- orthorhombic Sc-Zr-Bi compound ScZr2Bi in Cmcm, (001) slab, 6.4-Å-thick slab: HSE06 DOS within ~0.2 eV of EF 0.620 states/eV per atom
- monoclinic BeSnPAs in Cc, neutral vacant arsenic site, 32-atom supercell: r2SCAN maximum host-atom displacement 0.429 Å
- Fe2AlSi in Pm-3m, neutral Fe vacancy, 32-atom cell: vdW-DF2 DOS within ~0.4 eV of EF 0.616 states/eV per atom, spin polarisation near the Fermi level -28.21 %, total spin moment ms of the cell 3.756 Bohr magnetons, maximum local spin moment 1.601 Bohr magnetons
- hexagonal La5Si3O in P6_3/mcm: r2SCAN DOS within ~0.4 eV of EF 0.528 states/eV per atom
- In3GaP4 in I-42m, (100) surface, 11.5 Å film: LDA VBM depth below vacuum 5.42 eV
- rhombohedral Mg-In compound Mg2In3 in R-3m, neutral vacant indium site (next to 6 In and 6 Mg), 35-atom supercell: r2SCAN DOS within ~0.4 eV of EF 0.363 states/eV per atom
- monoclinic magnesium hafnium zirconium nitride Mg2HfZrN4 in P2/m, gallium incorporated on the magnesium sublattice (site 1 of 2), 1/8 substitution: PBEsol calculated largest gap near EF 0.929 eV, calculated HOMO-LUMO gap 0.000 eV
- monoclinic Sr2ZnNAs in P2_1/m, (010) slab, 4.0-Å-thick slab: r2SCAN calculated direct band gap 1.160 eV
- trigonal sodium lithium beryllium phosphide NaLiBe2P2 in P-3m1: HSEsol effective mass of electrons 0.39 m₀
- monoclinic Ga3SeS2 in Cm, sheet, 1 layer thick: r²SCAN+D3(BJ) average nearest-neighbor distance 2.362 Å, geometric thickness (center to center of the outermost atoms) 4.705 Å, lattice parameter along the a axis 3.652 Å, length of lattice vector b 18.93 Å
- platinum boride PtB, (100) film, approximately 8 Å thick, with Co on the outermost Pt sites: HSE12 DOS within ~0.2 eV of EF 0.083 states/eV per atom, spin polarisation near the Fermi level -35.46 %, maximum local spin moment 1.874 Bohr magnetons
- monoclinic silver iron zirconium fluoride AgFeZr2F11 in C2/m, lutetium incorporated on the zirconium sublattice, 1/4 substitution: WC total spin moment ms of the cell 9 Bohr magnetons, maximum local spin moment 3.962 Bohr magnetons
- BiTeCl in P63mc, sheet, 1 layer: PBEsol (remark: doubtful) VBM depth below vacuum 5.93 eV
- orthorhombic Mg-Pt-Pd compound Mg2PtPd3 in Cmmm, (100) slab, 8.0-Å-thick slab: PBEsol work function φ 4.41 eV
- tetragonal Zn2GaPN4 in I-4, (100) slab, 4.5-Å-thick slab: HSE06 (remark: doubtful: it includes the strain energy of another functional's geometry) surface energy per unit area 2.44 J/m2
- tetragonal Al2NP in P-4m2: r2SCAN lattice parameter along the a axis 3.482 Å, lattice parameter c 4.884 Å
- Ir2ZnAl in P4/mmm, neutral Al-on-Zn antisite, 32-atom cell, from the pure elements: PBEsol energy of formation -1.74 eV
- rhombohedral Ge4S6SeTe in R3m: LDA DOS within ~0.4 eV of EF 0.312 states/eV per atom
- Ag3Al4 in R3, neutral Ag-on-Al antisite (site 1 of 2), 28-atom cell, Al-rich: HSE06 (remark: doubtful: it includes the strain energy of another functional's geometry) energy of formation -0.14 eV
- antifluorite Na2Se in Fm-3m, sulfur incorporated on the selenium sublattice, 1/8 substitution: GW (G0W0@PBE) calculated largest gap near EF 3.661 eV, calculated HOMO-LUMO gap 3.661 eV
- ZrSe2I2 in C2/m: rVV10 harmonic average of the effective mass of holes over crystal directions 1.182 m₀, G_Hill 10.57 GPa, polycrystalline Young's modulus (Hill) 27.09 GPa, Voigt-Reuss-Hill Poisson ratio ν_VRH 0.281
- PbGe3Si4C4Sn4 in C2: r2SCAN excess enthalpy over a mechanical mixture of I212121 GeSiCSn and I212121 PbSiCSn 29.09 meV per atom
- tetragonal Mo4BSi in P4/mcc, (101) slab, 9.2-Å-thick slab: r2SCAN surface energy per unit area 2.66 J/m2
- tetragonal magnesium aluminum tin arsenide MgAl2SnAs4 in I-42m: HSE06 formation energy from the elements -0.51 eV/atom
- orthorhombic ordered Ge0.25Si0.75 in Pmmn, neutral vacant silicon site (next to 2 Ge and 2 Si), silicon-rich, 32 atoms/cell: LDA energy of formation 3.12 eV
- YAlGe2O7 in C2, neutral Ge vacancy, 33-atom cell: PBEsol calculated largest gap near EF 2.553 eV, calculated HOMO-LUMO gap 0.000 eV
- tetragonal Ni-Cu-Al compound NiCu5Al2 in P4/mmm, neutral copper-on-aluminum antisite (next to 8 Cu and 4 Ni), 32-atom supercell: PBEsol DOS within ~0.4 eV of EF 0.381 states/eV per atom
- monoclinic Co-Ni-Al compound Co5NiAl6 in P2/m, (100) slab, 6.0-Å-thick slab: PBEsol work function φ 4.91 eV
- Nb4W2C5 in C2, N substituting for C (site 4 of 5), 1 in 15: HSE06 DOS within ~0.4 eV of EF 0.336 states/eV per atom
- tetragonal CaSbSe2F in P4/nmm: r²SCAN+D3(BJ) average volume per atom 22.3 Å3/atom
- VBiO3 in Pnma, (100) surface, 8.4 Å film: HSE06 magnetic moment 0.40 μB per atom
- Y2CoNi3Ga4 in P-4m2, neutral Ni vacancy (4-fold site), 30-atom cell, from the pure elements: PBEsol energy of formation 1.13 eV